Relaxed structures from a DFT study of these cases:
- W on Ga's site with added H near the interface of amorphous SiO2 on amorphous InGaZnO4
- W on Ga's site near the interface of amorphous SiO2 on amorphous InGaZnO4

They can include metastable forms and reference structures, such as a clean host or a free molecule. Learned potentials proposed many of the starting structures, and made any amorphous part.

A periodic cell (Ga19HIn20O150Si35WZn20, charge +2), relaxed in r2SCAN:
246
Lattice="11 0 0 0 11 0 0 0 26.3236" pbc="T T T"
O 6.886 4.579 0.004
Si 9.34 10.128 0.104
O 4.755 10.317 0.086
O 7.647 10.008 0.181
O 6.74 1.932 0.449
O 9.791 0.593 0.467
Zn 0.477 5.83 0.538
O 1.569 7.516 0.513
Zn 8.864 2.187 0.602
O 4.653 3.789 0.594
Ga 6.296 0.19 0.729
O 2.163 2.536 0.732
O 2.099 10.442 0.829
In 5.415 5.841 0.922
O 9.577 6.078 0.982
O 6.639 7.523 1.161
O 10.027 9.081 1.17
In 8.639 7.617 1.871
Ga 0.933 8.791 1.864
Zn 3.033 3.916 1.959
O 9.091 3.326 2.146
In 1.918 1.05 2.194
O 1.113 4.803 2.168
O 6.065 10.831 2.499
O 4.328 5.468 2.693
Zn 4.635 9.429 2.669
Ga 10.734 3.692 2.829
O 2.748 8.507 2.819
O 0.003 7.568 3.104
O 6.013 2.909 3.181
O 0.739 10.3 3.164
O 0.493 2.101 3.321
O 3.526 10.983 3.35
O 3.166 2.594 3.447
Zn 7.878 2.603 3.409
O 8.168 8.594 3.643
Zn 3.688 7.045 3.738
Ga 5.588 4.582 3.788
Zn 0.867 5.993 3.827
Zn 7.478 10.367 3.808
O 7.056 5.696 3.888
In 5.062 1.259 4.012
Ga 2.271 9.867 4.128
O 8.566 0.951 4.168
O 5.148 8.287 4.273
O 10.422 4.635 4.467
In 10.648 0.686 4.606
Zn 6.859 7.467 4.816
In 9.963 8.26 4.78
O 2.433 6.209 4.961
Ga 2.548 2.253 5.156
In 8.469 5.026 5.345
O 6.268 10.96 5.279
O 1.709 0.623 5.429
O 4.825 4.66 5.472
O 7.355 3.268 5.566
O 2.546 9.078 5.718
O 10.12 10.027 5.761
O 4.23 1.899 5.908
O 8.585 7.034 5.873
Zn 5.128 9.397 5.923
O 0.175 7.145 6.144
O 10.16 1.975 6.243
In 7.967 1.296 6.276
O 1.921 3.616 6.315
Zn 10.918 3.771 6.252
Ga 3.206 5.043 6.281
Ga 1.908 7.556 6.503
Ga 5.742 3.608 6.735
O 6.187 8.012 7.007
O 9.51 4.845 7.294
In 2.036 10.575 7.264
O 6.209 1.924 7.52
O 3.015 6.431 7.475
Ga 9.968 6.731 7.509
O 4.242 10.221 7.466
Ga 4.582 1.052 7.626
Zn 9.896 10.037 7.671
O 6.65 4.951 7.756
O 7.91 10.724 7.822
O 4.1 3.992 7.925
Ga 7.478 8.879 7.973
Zn 10.521 1.816 8.243
O 1.623 8.697 8.215
O 2.819 1.351 8.32
Zn 5.606 6.587 8.342
O 9.209 8.271 8.28
O 0.32 0.073 8.424
O 8.632 2.218 8.381
Ga 2.483 3.168 8.437
Ga 8.04 3.984 8.596
O 0.662 3.369 8.82
O 0.295 6.314 8.852
Ga 7.099 1.187 9.199
In 2.253 7.039 9.416
O 5.186 0.663 9.541
In 4.781 9.591 9.51
O 4.377 7.578 9.584
Ga 10.773 4.784 9.669
O 6.791 8.893 9.7
Zn 5.094 3.963 9.844
Zn 0.786 9.585 9.836
O 6.803 3.074 9.878
O 8.924 4.931 9.941
O 3.297 3.169 10.273
O 6.021 5.735 10.536
O 2.918 10.156 10.522
In 3.186 1.173 10.719
O 7.713 0.462 10.841
O 10.256 10.198 10.822
O 3.058 5.808 10.883
In 8.327 9.401 11.014
Ga 7.766 5.696 11.227
O 1.369 8.123 11.176
O 9.723 2.425 11.375
O 0.471 4.919 11.392
Ga 4.615 6.632 11.39
Zn 2.312 4.177 11.579
Ga 10.533 0.808 11.701
In 7.693 2.419 11.73
O 8.588 7.288 11.654
O 1.273 1.458 11.811
O 5.659 2.329 12.256
O 4.545 8.384 12.313
In 0.594 6.758 12.53
In 2.597 9.343 12.456
Zn 10.335 3.835 12.555
O 7.676 4.428 12.585
O 3.547 0.887 12.9
O 4.625 5.488 13.122
O 7.789 9.303 13.297
O 9.937 0.006 13.361
Si 5.033 1.341 13.393
O 5.817 10.858 13.385
O 2.459 4.017 13.519
Zn 8.847 7.561 13.539
O 10.197 5.566 13.639
O 10.62 8.354 13.624
W 5.933 8.962 13.57
O 2.344 6.767 13.651
In 1.806 1.825 13.885
In 6.015 3.964 13.888
O 1.398 10.309 13.858
Si 3.199 5.42 13.98
Zn 8.009 0.102 14.085
O 8.157 2.002 14.063
O 10.811 2.664 14.055
Si 10.856 9.878 14.126
O 6.351 7.463 14.53
H 3.424 8.135 14.641
O 5.139 2.226 14.71
O 3.948 8.969 14.73
Si 9.463 2.493 14.944
Si 9.777 5.397 15.197
O 8.605 6.59 15.346
O 9.104 3.975 15.51
O 6.457 4.999 15.564
O 3.559 5.515 15.557
Si 6.983 6.458 15.713
O 10.301 9.951 15.668
O 2.173 1.804 15.853
O 0.027 5.663 16.146
O 9.766 1.491 16.173
Si 4.044 9.592 16.322
O 5.329 10.556 16.258
O 7.874 10.77 16.373
Si 9.503 10.968 16.643
O 2.7 10.352 16.7
Si 2.432 0.924 17.147
O 4.391 3.604 17.09
Si 3.606 4.99 17.089
O 6.683 7.144 17.125
Si 6.493 0.111 17.241
O 4.342 8.358 17.27
O 6.285 1.688 17.466
O 2.078 4.864 17.625
Si 0.575 5.462 17.656
O 3.739 1.323 18.045
Si 4.929 2.419 18.019
Si 5.332 7.319 18.023
O 1.17 0.973 18.148
O 4.463 5.969 18.07
O 9.871 10.735 18.177
O 0.58 6.957 18.274
O 10.569 4.504 18.485
O 6.511 10.34 18.652
Si 10.869 0.706 19.045
O 10.009 2.05 19.3
O 5.86 7.927 19.427
O 5.32 3.008 19.475
O 2.61 8.025 19.604
Si 1.144 7.343 19.73
Si 10.316 3.556 19.781
Si 5.924 9.499 19.913
O 4.38 9.861 20.247
O 0.281 0.018 20.429
O 3.11 4.01 20.431
O 0.171 8.391 20.477
O 1.281 5.985 20.578
O 0.648 3.469 20.682
Si 4.682 3.819 20.711
O 9.104 4.129 20.707
Si 3.342 8.777 20.847
O 5.279 5.32 20.888
Si 1.755 4.543 21.108
O 6.756 9.784 21.249
Si 0.623 9.716 21.311
O 2.203 9.583 21.659
O 4.056 7.629 21.752
O 4.913 2.995 22.077
Si 5.032 6.381 22.089
Si 8.811 3.983 22.296
O 6.491 6.956 22.433
O 7.507 3.075 22.543
O 1.927 4.698 22.699
O 10.853 9.815 22.704
Si 6.78 10.381 22.781
O 6.089 0.84 22.868
O 8.907 8.06 22.863
Si 6.095 2.436 23.024
O 10.15 3.421 23.003
O 8.557 5.428 23.049
O 8.36 10.631 23.084
Si 7.863 6.9 23.243
O 4.385 5.552 23.349
Si 9.457 9.498 23.41
O 6.112 9.379 23.834
Si 2.926 5.061 23.904
O 5.774 2.874 24.554
Si 10.571 3.443 24.573
O 2.364 6.36 24.718
O 0.741 2.357 24.822
O 2.977 3.708 24.808
O 7.585 6.947 24.852
O 9.727 9.477 24.995
O 2.993 0.935 25.147
O 2.843 9.108 25.074
O 10.912 4.935 25.165
O 9.132 3.184 25.321
Si 2.247 2.382 25.436
In 8.719 5.281 25.639
In 6.195 8.482 25.638
Si 2.764 7.593 25.696
Si 3.155 10.487 25.908
Si 5.956 3.238 26.117
O 4.319 7.301 26.171

A periodic cell (Ga19HIn20O150Si35WZn20, charge +3, net moment 1 μB), relaxed in r2SCAN:
246
Lattice="11 0 0 0 11 0 0 0 26.3236" pbc="T T T"
O 6.919 4.573 0.037
Si 9.382 10.131 0.08
O 4.772 10.314 0.101
O 7.686 10.005 0.183
O 9.843 0.598 0.413
O 6.766 1.929 0.457
Zn 8.906 2.179 0.526
Zn 0.511 5.851 0.483
O 1.619 7.521 0.514
O 4.674 3.792 0.602
Ga 6.328 0.18 0.719
O 2.166 2.518 0.721
O 2.124 10.412 0.835
In 5.443 5.846 0.916
O 9.614 6.106 0.936
O 6.641 7.549 1.164
O 10.082 9.113 1.166
In 8.661 7.656 1.779
Ga 1.007 8.824 1.843
Zn 3.069 3.91 1.925
O 9.174 3.36 2.042
O 1.177 4.825 2.118
In 1.974 1.046 2.188
O 6.101 10.832 2.499
O 4.362 5.493 2.695
Zn 4.66 9.441 2.667
Ga 10.803 3.709 2.759
O 2.811 8.534 2.85
O 0.088 7.593 3.075
Zn 7.917 2.632 3.236
O 6.055 2.938 3.16
O 0.794 10.322 3.177
O 0.556 2.133 3.302
O 3.221 2.598 3.426
O 3.568 10.997 3.372
O 8.217 8.613 3.575
Ga 5.617 4.603 3.776
O 7.106 5.703 3.808
Zn 0.957 6.016 3.757
Zn 3.738 7.062 3.75
Zn 7.561 10.402 3.778
In 5.119 1.274 3.972
O 8.601 1.029 4.072
Ga 2.312 9.899 4.176
O 5.207 8.304 4.314
O 10.478 4.666 4.398
In 10.688 0.724 4.554
Zn 6.928 7.481 4.663
In 10.008 8.28 4.706
O 2.47 6.233 4.966
Ga 2.596 2.241 5.136
In 8.539 5.045 5.239
O 6.361 0.001 5.281
O 1.735 0.631 5.47
O 7.388 3.35 5.54
O 4.872 4.728 5.473
O 9.973 10.083 5.632
O 8.602 7.051 5.836
O 2.56 9.114 5.769
O 4.305 1.924 5.859
Zn 5.259 9.408 5.941
O 0.19 7.175 6.094
In 7.997 1.372 6.178
O 10.162 2.022 6.182
Zn 10.984 3.798 6.153
O 1.96 3.613 6.266
Ga 3.224 5.041 6.28
Ga 1.92 7.571 6.486
Ga 5.812 3.667 6.695
O 9.554 4.863 7.246
O 6.291 8.138 7.172
Ga 9.952 6.729 7.395
O 4.314 10.239 7.449
In 2.094 10.61 7.385
Ga 4.719 1.063 7.526
O 6.305 2.008 7.483
O 2.961 6.412 7.488
Zn 9.955 10.285 7.507
O 6.681 4.969 7.81
O 8.01 10.828 7.84
O 4.135 4.016 7.911
Ga 7.617 9 8.072
Zn 10.645 1.953 8.178
O 9.376 8.366 8.229
O 1.587 8.693 8.212
O 3.023 1.372 8.346
O 0.339 0.196 8.38
O 8.756 2.306 8.393
Zn 5.761 6.642 8.373
Ga 2.572 3.147 8.527
Ga 8.128 4.041 8.586
O 0.76 3.497 8.837
O 0.22 6.486 8.903
Ga 7.327 1.24 9.176
O 5.526 0.597 9.448
In 2.361 7.094 9.411
In 4.908 9.56 9.435
Zn 10.99 8.665 9.473
O 4.462 7.569 9.59
Zn 5.207 4.052 9.67
Ga 10.832 4.888 9.712
O 6.929 8.95 9.791
O 6.877 3.087 9.892
O 8.962 5.032 9.932
O 3.413 3.203 10.316
O 6.069 5.737 10.498
O 3.339 10.308 10.632
In 3.949 1.268 10.763
O 10.319 10.001 10.798
O 8.11 0.561 10.884
O 3.054 5.878 10.933
O 1.256 8.108 11.057
Ga 7.79 5.713 11.234
In 8.323 9.408 11.242
O 9.687 2.62 11.41
O 0.545 4.997 11.419
Ga 4.667 6.559 11.393
Ga 10.132 0.822 11.502
Zn 2.398 4.195 11.61
In 1.56 10.097 11.652
O 0.989 1.116 11.767
In 7.646 2.536 11.808
O 8.506 7.304 11.75
O 5.613 1.993 12.083
O 5.008 8.279 12.285
Zn 10.496 3.873 12.617
O 7.551 4.512 12.631
In 0.684 6.83 12.624
O 3.448 1.096 12.955
O 4.626 5.547 13.157
O 9.673 10.907 13.241
O 7.518 9.26 13.343
Si 4.958 1.401 13.466
O 2.39 4.12 13.53
Zn 8.715 7.593 13.643
O 10.505 8.356 13.589
O 10.21 5.596 13.656
O 5.732 10.942 13.698
O 2.391 6.851 13.784
W 5.638 8.971 13.767
O 1.208 10.33 13.794
In 1.619 1.573 13.886
O 8.098 2.05 14.018
Si 3.189 5.451 14.037
Zn 7.8 0.141 14.065
O 10.777 2.615 14.091
In 6.048 4.189 14.062
Si 10.676 9.893 14.081
H 3.16 8.088 14.529
O 5.193 2.445 14.63
O 3.798 8.826 14.838
Si 9.388 2.507 14.932
O 6.274 7.623 14.898
Si 9.775 5.421 15.21
O 8.615 6.631 15.417
O 9.059 4.005 15.467
O 3.627 5.459 15.592
O 10.176 9.979 15.629
O 2.245 1.609 15.799
O 6.483 5.104 15.773
Si 7.013 6.568 15.924
O 9.605 1.495 16.166
O 0.033 5.63 16.157
O 5.263 10.291 16.235
O 7.757 10.705 16.333
Si 3.912 9.394 16.427
Si 9.372 10.965 16.629
O 2.615 10.2 16.849
O 4.322 3.494 17.105
Si 3.626 4.927 17.126
Si 2.364 0.812 17.165
Si 6.381 10.962 17.234
O 6.133 1.533 17.43
O 6.772 7.149 17.391
O 4.301 8.205 17.394
O 2.088 4.864 17.635
Si 0.576 5.434 17.672
O 1.034 0.957 18.057
O 3.633 1.23 18.105
Si 4.835 2.315 18.055
O 4.532 5.833 18.134
Si 5.337 7.224 18.175
O 9.743 10.728 18.158
O 0.556 6.927 18.291
O 10.575 4.451 18.474
O 6.43 10.213 18.65
Si 10.78 0.673 19.017
O 9.947 2.022 19.318
O 5.277 2.926 19.486
O 5.778 7.859 19.594
O 2.577 7.979 19.648
Si 10.3 3.525 19.782
Si 1.109 7.299 19.757
Si 5.871 9.455 19.981
O 4.335 9.836 20.316
O 3.092 3.975 20.431
O 0.259 10.958 20.361
O 0.128 8.341 20.5
O 1.236 5.93 20.588
O 0.636 3.413 20.675
Si 4.663 3.78 20.714
O 9.097 4.136 20.695
O 5.26 5.285 20.89
Si 3.298 8.737 20.896
Si 1.734 4.494 21.114
Si 0.58 9.688 21.297
O 6.744 9.811 21.269
O 2.149 9.55 21.684
O 4.004 7.585 21.803
O 4.901 2.978 22.091
Si 5.012 6.348 22.094
Si 8.805 3.981 22.283
O 6.468 6.937 22.432
O 7.503 3.066 22.528
O 1.923 4.657 22.704
O 10.798 9.844 22.675
Si 6.752 10.387 22.809
O 6.068 0.844 22.911
O 8.875 8.058 22.852
Si 6.095 2.441 23.035
O 10.16 3.424 22.968
O 8.548 5.42 23.048
O 8.324 10.626 23.146
Si 7.844 6.889 23.236
O 4.389 5.51 23.358
Si 9.431 9.488 23.41
O 6.064 9.37 23.835
Si 2.926 5.032 23.903
Si 10.584 3.438 24.534
O 5.797 2.897 24.565
O 2.369 6.339 24.717
O 0.743 2.344 24.801
O 2.983 3.687 24.816
O 7.577 6.936 24.85
O 9.744 9.435 24.988
O 2.994 0.913 25.148
O 10.926 4.923 25.142
O 2.873 9.096 25.061
O 9.13 3.186 25.261
Si 2.244 2.361 25.425
In 8.737 5.274 25.616
In 6.195 8.476 25.627
Si 2.793 7.578 25.676
Si 3.176 10.47 25.902
Si 5.981 3.241 26.128
O 4.347 7.282 26.144

A periodic cell (Ga19HIn20O150Si35WZn20, charge +3, net moment 1 μB), relaxed in r2SCAN:
246
Lattice="11 0 0 0 11 0 0 0 26.3236" pbc="T T T"
Si 9.327 10.088 0.118
O 4.748 10.284 0.062
O 7.634 9.972 0.199
O 9.796 0.542 0.507
O 6.736 1.902 0.459
Zn 8.869 2.135 0.538
Zn 0.453 5.805 0.534
O 1.544 7.491 0.51
O 4.646 3.746 0.609
Ga 6.278 0.156 0.724
O 2.147 2.504 0.726
O 2.101 10.404 0.82
In 5.381 5.804 0.91
O 9.547 6.039 0.979
O 6.579 7.502 1.163
O 10.004 9.03 1.181
In 8.579 7.583 1.823
Ga 0.911 8.742 1.858
Zn 3.021 3.866 1.951
O 9.103 3.288 2.084
In 1.903 1.005 2.172
O 1.105 4.762 2.16
O 6.024 10.795 2.493
O 4.298 5.427 2.699
Zn 4.602 9.385 2.661
Ga 10.726 3.647 2.803
O 2.723 8.459 2.832
O 0.018 7.509 3.1
O 0.714 10.253 3.145
O 5.993 2.866 3.207
O 0.503 2.071 3.336
Zn 7.845 2.529 3.256
O 3.163 2.538 3.444
O 3.492 10.936 3.355
O 8.136 8.527 3.626
Zn 3.67 7.001 3.741
Ga 5.539 4.534 3.801
Zn 0.872 5.931 3.807
Zn 7.458 10.31 3.768
O 6.999 5.654 3.908
In 5.019 1.217 4.014
O 8.522 0.925 4.089
Ga 2.237 9.825 4.13
O 5.116 8.257 4.282
O 10.387 4.588 4.443
In 10.595 0.629 4.544
In 9.947 8.181 4.739
Zn 6.838 7.438 4.8
O 2.412 6.152 4.99
Ga 2.476 2.172 5.126
In 8.438 4.965 5.301
O 6.261 10.927 5.256
O 1.636 0.539 5.427
O 4.759 4.559 5.485
O 7.308 3.236 5.629
O 2.544 9.041 5.727
O 9.973 9.982 5.664
O 4.135 1.781 5.928
O 8.602 6.966 5.875
Zn 5.116 9.393 5.92
In 7.91 1.238 6.204
O 10.093 1.883 6.217
O 1.833 3.544 6.245
Zn 10.858 3.675 6.203
O 0.195 7.16 6.165
Ga 3.134 4.91 6.296
Ga 1.958 7.48 6.463
Ga 5.697 3.526 6.739
O 6.194 7.984 6.948
O 9.472 4.786 7.275
In 2.002 10.505 7.264
O 3.173 6.408 7.442
O 6.139 1.826 7.493
Ga 9.962 6.671 7.47
Zn 9.803 10.006 7.547
O 4.239 10.121 7.527
Ga 4.509 0.966 7.655
O 6.508 4.915 7.772
O 7.847 10.649 7.799
O 3.982 3.881 7.947
Zn 5.307 6.546 7.989
Ga 7.469 8.776 7.995
Zn 10.458 1.728 8.216
O 9.23 8.218 8.292
O 1.668 8.634 8.26
O 2.761 1.197 8.408
O 8.584 2.192 8.358
O 0.234 10.957 8.386
Ga 7.984 3.979 8.524
Ga 2.456 3.007 8.585
O 0.631 3.246 8.833
O 0.334 6.209 8.799
Ga 7.059 1.127 9.103
In 2.275 6.96 9.414
O 5.147 0.62 9.574
Ga 10.762 4.688 9.625
O 4.433 7.506 9.565
In 4.83 9.539 9.598
O 6.836 8.814 9.742
Zn 0.546 9.377 9.715
O 6.736 3.031 9.795
Zn 5.041 3.927 9.868
O 8.916 4.878 9.883
O 3.28 3.035 10.37
O 7.686 0.448 10.751
O 6.152 5.556 10.775
O 3.177 5.666 10.778
In 3.266 1.035 10.935
O 10.292 10.155 10.909
In 8.357 9.44 10.988
O 1.329 8.086 11.096
O 3.385 9.987 11.135
Ga 4.721 6.545 11.248
Ga 7.922 5.653 11.278
O 9.799 2.35 11.377
O 0.4 4.899 11.368
In 7.752 2.419 11.514
Zn 2.251 4.167 11.576
Ga 10.629 0.775 11.75
O 8.832 7.216 11.743
O 1.348 1.411 11.903
O 5.21 8.221 12.179
In 0.2 6.834 12.323
O 5.925 2.543 12.489
Zn 10.198 3.866 12.588
O 8.102 4.311 12.576
In 2.478 8.988 12.755
O 3.671 1.283 13.064
O 7.712 9.375 13.105
O 4.438 5.868 13.194
O 9.958 0.084 13.424
O 5.976 0.103 13.514
O 2.377 4.192 13.514
O 2.103 6.921 13.471
W 5.783 9.175 13.541
Si 5.167 1.576 13.563
O 10.224 5.608 13.719
Zn 8.741 7.774 13.657
O 10.555 8.436 13.656
H 5.216 5.798 13.832
In 1.848 1.969 13.941
O 1.395 10.306 13.913
Zn 8.03 0.155 13.995
Si 2.973 5.63 14
O 10.864 2.796 14.135
Si 10.854 9.935 14.195
O 8.271 2.04 14.252
In 6.847 3.651 14.269
O 4.034 9.295 14.515
O 5.383 2.341 14.938
O 6.287 5.496 14.868
O 6.48 8.07 14.903
Si 9.595 2.551 15.084
Si 9.756 5.491 15.24
O 8.579 6.672 15.403
O 9.002 4.053 15.524
O 3.325 5.672 15.574
Si 6.934 6.71 15.673
O 10.297 10.01 15.725
O 2.142 1.904 15.907
Si 4.087 9.68 16.148
O 10.978 5.684 16.218
O 5.41 10.622 16.207
O 9.9 1.571 16.31
O 7.917 10.892 16.403
Si 9.532 0.034 16.718
O 2.779 10.438 16.653
O 4.415 8.382 17.016
O 4.452 3.785 17.054
Si 3.478 5.063 17.087
Si 6.51 0.214 17.239
Si 2.458 0.978 17.162
O 6.567 6.822 17.21
O 6.312 1.799 17.456
O 1.985 4.753 17.64
Si 0.533 5.466 17.721
O 3.767 1.455 18.006
Si 4.949 2.553 17.978
Si 5.208 7.348 17.977
O 4.192 6.109 18.103
O 1.223 0.942 18.197
O 9.897 10.75 18.239
O 0.64 6.967 18.303
O 10.474 4.56 18.53
O 6.49 10.451 18.654
Si 10.909 0.722 19.095
O 10.04 2.068 19.31
O 5.765 8.03 19.329
O 5.343 3.115 19.44
O 2.642 8.122 19.613
Si 10.278 3.579 19.811
Si 1.204 7.386 19.752
Si 5.897 9.573 19.887
O 4.376 9.962 20.289
O 3.098 3.962 20.438
O 0.296 0.052 20.491
O 0.206 8.413 20.497
O 1.386 6.031 20.596
O 0.622 3.536 20.684
Si 4.678 3.852 20.706
O 9.051 4.115 20.733
O 5.214 5.375 20.877
Si 3.36 8.852 20.882
Si 1.769 4.557 21.113
O 6.762 9.764 21.223
Si 0.635 9.734 21.353
O 2.212 9.619 21.715
O 4.081 7.696 21.772
O 4.945 3.016 22.057
Si 5.013 6.415 22.101
Si 8.798 3.963 22.326
O 6.493 6.935 22.436
O 7.516 3.037 22.593
O 1.923 4.675 22.707
O 10.847 9.803 22.736
O 6.069 0.816 22.835
Si 6.769 10.359 22.759
O 8.907 8.034 22.875
Si 6.087 2.409 23.021
O 10.162 3.414 22.992
O 8.542 5.402 23.097
O 8.346 10.606 23.085
Si 7.854 6.887 23.261
O 4.365 5.574 23.355
Si 9.445 9.478 23.42
O 6.098 9.358 23.815
Si 2.916 5.05 23.909
O 5.743 2.818 24.558
Si 10.575 3.422 24.561
O 2.329 6.336 24.721
O 0.74 2.333 24.813
O 2.976 3.695 24.815
O 7.568 6.941 24.87
O 9.707 9.452 25.006
O 2.989 0.912 25.141
O 2.825 9.081 25.061
O 10.901 4.907 25.172
O 9.124 3.151 25.287
Si 2.244 2.361 25.427
In 8.702 5.246 25.621
In 6.154 8.462 25.622
Si 2.737 7.57 25.689
Si 3.146 10.46 25.89
Si 5.943 3.2 26.113
O 4.288 7.271 26.168
O 6.864 4.55 26.309

A periodic cell (Ga19HIn20O150Si35WZn20, charge +4), relaxed in r2SCAN:
246
Lattice="11 0 0 0 11 0 0 0 26.3236" pbc="T T T"
Si 9.346 10.102 0.115
O 4.755 10.292 0.061
O 7.652 9.99 0.197
O 9.826 0.548 0.527
O 6.756 1.917 0.455
Zn 8.899 2.138 0.481
Zn 0.466 5.82 0.517
O 1.558 7.501 0.496
O 4.663 3.753 0.603
Ga 6.288 0.169 0.712
O 2.148 2.517 0.716
O 2.104 10.41 0.808
In 5.39 5.817 0.895
O 9.562 6.047 0.976
O 6.583 7.517 1.154
O 10.017 9.034 1.171
In 8.583 7.595 1.801
Ga 0.917 8.758 1.836
Zn 3.032 3.877 1.934
O 9.137 3.291 2.036
In 1.894 1.016 2.152
O 1.116 4.776 2.151
O 6.018 10.821 2.483
Zn 4.59 9.413 2.635
O 4.303 5.443 2.687
Ga 10.739 3.661 2.788
O 2.721 8.479 2.82
Zn 7.847 2.521 3.15
O 0.03 7.53 3.095
O 0.708 10.278 3.129
O 6.009 2.883 3.223
O 3.478 10.959 3.349
O 0.531 2.101 3.361
O 3.177 2.567 3.441
O 8.134 8.541 3.608
Zn 3.67 7.018 3.716
Zn 7.452 10.326 3.75
Ga 5.538 4.552 3.793
Zn 0.876 5.947 3.781
O 7 5.672 3.891
In 5.006 1.24 4.002
O 8.51 0.954 4.062
Ga 2.226 9.84 4.115
O 5.109 8.281 4.266
O 10.385 4.6 4.433
In 10.58 0.645 4.522
In 9.941 8.19 4.721
Zn 6.828 7.457 4.761
O 2.41 6.167 4.977
Ga 2.448 2.186 5.101
O 6.255 10.951 5.244
In 8.438 4.982 5.274
O 1.611 0.556 5.431
O 4.759 4.585 5.48
O 9.946 9.998 5.634
O 7.303 3.283 5.677
O 2.526 9.058 5.715
O 4.104 1.794 5.919
O 8.589 6.983 5.874
Zn 5.108 9.415 5.899
In 7.883 1.268 6.171
O 10.067 1.893 6.209
Zn 10.839 3.683 6.188
O 0.182 7.166 6.154
O 1.824 3.551 6.265
Ga 3.127 4.926 6.274
Ga 1.946 7.492 6.434
Ga 5.69 3.555 6.739
O 6.171 8.005 6.944
O 9.451 4.8 7.283
In 1.975 10.517 7.255
O 3.164 6.426 7.433
O 6.118 1.842 7.481
Ga 9.941 6.69 7.453
Zn 9.762 10.049 7.505
O 4.216 10.14 7.507
Ga 4.484 0.987 7.628
O 6.467 4.93 7.822
O 7.815 10.663 7.788
O 3.966 3.897 7.934
Zn 5.284 6.569 7.97
Ga 7.459 8.785 7.978
Zn 10.437 1.74 8.203
O 1.638 8.644 8.242
O 9.228 8.247 8.293
O 2.735 1.213 8.42
O 8.569 2.199 8.371
O 0.199 10.963 8.383
Ga 2.418 3.034 8.531
Ga 7.974 3.99 8.509
O 0.6 3.257 8.832
O 0.306 6.227 8.798
Ga 7.04 1.124 9.079
In 2.25 6.976 9.383
O 5.122 0.639 9.557
Ga 10.731 4.704 9.61
O 4.412 7.524 9.582
Zn 0.427 9.341 9.644
In 4.817 9.559 9.553
O 6.804 8.807 9.723
O 6.719 3.026 9.788
Zn 5.034 3.93 9.8
O 8.887 4.883 9.899
O 3.248 3.082 10.338
O 7.644 0.421 10.749
In 3.216 1.059 10.85
O 6.1 5.539 10.791
O 3.097 5.761 10.846
O 10.241 10.12 10.923
In 8.306 9.419 10.982
O 1.237 8.079 11.052
O 3.361 10.002 11.078
Ga 4.695 6.564 11.239
Ga 7.868 5.643 11.282
O 9.779 2.318 11.393
O 0.368 4.885 11.369
In 7.742 2.403 11.479
Zn 2.241 4.188 11.558
Ga 10.608 0.741 11.741
O 8.677 7.262 11.757
O 1.324 1.362 11.895
O 5.258 8.328 12.237
In 0.246 6.792 12.346
O 5.939 2.532 12.488
Zn 10.152 3.858 12.568
O 8.081 4.294 12.579
In 2.393 9.002 12.603
O 3.625 1.364 12.991
O 4.459 5.939 13.198
O 7.667 9.415 13.3
O 5.793 0.028 13.38
O 10.025 0.064 13.458
Si 5.119 1.577 13.507
O 2.388 4.24 13.505
O 2.121 6.965 13.465
Zn 8.76 7.735 13.649
O 10.174 5.628 13.709
O 10.556 8.415 13.654
W 5.762 9.197 13.67
H 5.235 5.791 13.816
In 1.837 2.027 13.91
O 1.457 10.225 13.944
Si 2.991 5.674 13.997
Zn 8.159 0.113 14.148
O 10.862 2.83 14.126
Si 10.907 9.897 14.218
O 8.288 2.002 14.294
In 6.847 3.581 14.273
O 4.112 9.266 14.584
O 5.387 2.235 14.923
O 6.273 5.399 14.918
O 6.384 7.939 14.868
Si 9.62 2.553 15.1
Si 9.751 5.489 15.244
O 8.551 6.661 15.403
O 9.011 4.046 15.536
O 3.35 5.712 15.568
Si 6.919 6.618 15.702
O 10.348 9.988 15.749
O 2.158 1.909 15.873
O 10.981 5.71 16.202
Si 4.135 9.703 16.236
O 5.506 10.585 16.183
O 9.966 1.561 16.305
O 7.984 10.897 16.413
Si 9.609 0.03 16.744
O 2.828 10.476 16.671
O 4.487 3.804 17.017
Si 3.496 5.074 17.074
O 4.447 8.392 17.066
Si 6.57 0.225 17.25
Si 2.48 1.026 17.155
O 6.571 6.806 17.228
O 6.344 1.807 17.438
O 1.998 4.753 17.6
Si 0.554 5.485 17.706
O 3.801 1.49 17.983
Si 4.986 2.583 17.962
Si 5.228 7.335 18.024
O 4.198 6.107 18.114
O 1.25 0.986 18.19
O 0.686 6.985 18.282
O 9.953 10.758 18.266
O 10.492 4.581 18.509
O 6.522 10.452 18.651
Si 10.952 0.757 19.115
O 10.061 2.092 19.302
O 5.378 3.154 19.415
O 5.812 8.03 19.351
O 2.682 8.134 19.607
Si 1.236 7.408 19.739
Si 10.3 3.606 19.801
Si 5.935 9.58 19.902
O 4.411 9.969 20.28
O 3.128 3.994 20.408
O 0.357 0.093 20.503
O 0.243 8.451 20.468
O 1.402 6.052 20.583
O 0.654 3.556 20.656
Si 4.707 3.878 20.692
O 9.075 4.147 20.717
O 5.248 5.397 20.87
Si 3.392 8.863 20.884
Si 1.798 4.578 21.095
O 6.803 9.784 21.226
Si 0.671 9.757 21.351
O 2.247 9.631 21.715
O 4.109 7.708 21.772
O 4.967 3.031 22.036
Si 5.042 6.428 22.105
Si 8.82 3.992 22.311
O 6.517 6.958 22.439
O 7.535 3.069 22.573
O 1.955 4.684 22.687
O 10.874 9.819 22.726
O 6.098 0.84 22.82
Si 6.802 10.386 22.764
O 8.93 8.061 22.871
Si 6.111 2.433 23.007
O 10.19 3.44 22.964
O 8.569 5.428 23.088
O 8.377 10.636 23.087
Si 7.882 6.91 23.26
O 4.392 5.581 23.351
Si 9.473 9.501 23.416
O 6.124 9.388 23.815
Si 2.938 5.06 23.898
O 5.766 2.836 24.546
Si 10.593 3.439 24.536
O 2.345 6.347 24.703
O 0.752 2.346 24.795
O 2.99 3.707 24.808
O 7.595 6.961 24.869
O 2.837 9.093 25.047
O 9.736 9.48 25.002
O 3 0.924 25.136
O 9.134 3.166 25.246
O 10.915 4.919 25.162
Si 2.255 2.373 25.415
In 8.718 5.257 25.613
In 6.167 8.474 25.612
Si 2.749 7.58 25.673
Si 3.154 10.47 25.879
Si 5.96 3.214 26.103
O 4.301 7.283 26.153
O 6.88 4.564 26.305
